Calculated properties

| Compound | Space group | Case | Method | CO adsorption energy (HSE06+D4) [eV] |
|---|---|---|---|---|
| (11-20) rhombohedral Au₇MgBa₁₂ surface | R-3, rhombohedral | - | the study of adsorption in HSE06+D4 (starting from r2SCAN's structures) | -1.42 |
| (010) monoclinic MnAg₃F₇ surface | Cm, monoclinic | - | the study of adsorption in HSE06+D4 (starting from r2SCAN+rVV10's structures) | -1.13 |
| (001) tetragonal In₃AgAs₂S₂ surface | P-4m2, tetragonal | - | the study of adsorption in HSE06+D4 (starting from r2SCAN+rVV10's structures) | -0.18 |
| (120) tetragonal CdMg₄Te₅ surface | I-4, tetragonal | slab: large | the study of adsorption in HSE06+D4 (starting from r2SCAN+rVV10's structures) | -0.52 |
| (100) orthorhombic Bi₂SeS₂ surface | Pnma, orthorhombic | slab: large | the study of adsorption in HSE06+D4 (starting from r2SCAN+rVV10's structures) | -0.16 |
| (102) tetragonal BeMgTe₂ surface | I-42d, tetragonal | - | the study of adsorption in HSE06+D4 (starting from r2SCAN+rVV10's structures) | -0.83 |
| InGa2Te3 | C2/m | (20-1) surface | the study of adsorption in HSE06+D4 (starting from r2SCAN's structures) | -0.01 |
| (100) orthorhombic TaZn₂N₃ surface | Cmc2₁, orthorhombic | - | the study of adsorption in HSE06+D4 (starting from r2SCAN's structures) | -0.50 |
| (110) wurtz-stannite GaCd₂AgS₄ surface | - | - | the study of adsorption in HSE06+D4 (starting from r2SCAN+rVV10's structures) | -0.41 |
| (010) orthorhombic MoNbB₃ surface | Cmcm, orthorhombic | - | the study of adsorption in HSE06+D4 (starting from r2SCAN's structures) | -2.37 |
| (110) tetragonal thallium indium ditelluride surface | - | - | the study of adsorption in HSE06+D4 (starting from r2SCAN+rVV10's structures) | -0.25 |
| Mn2Sb3O6Br | P2/c | (010) surface | the study of adsorption in HSE06+D4 (starting from r2SCAN's structures) | -0.07 |